DFT results

HSE06 gives Rb$_2$CuBi (#63) (remark: without LO-TO splitting) a highest-frequency Γ mode without LO–TO splitting of 207 cm-1. r2SCAN predicts that Na$_2$CrOCl$_5$ (#8) (remark: without LO-TO splitting) has a highest-frequency Γ mode without LO–TO splitting of 992 cm-1. HISS gives SrCuO$_6$I (#149) (remark: without LO-TO splitting) a highest-frequency Γ mode without LO–TO splitting of 779 cm-1. r2SCAN+D3(BJ) gives YZnAsS (#166) (remark: without LO-TO splitting) a highest-frequency Γ mode without LO–TO splitting of 318 cm-1.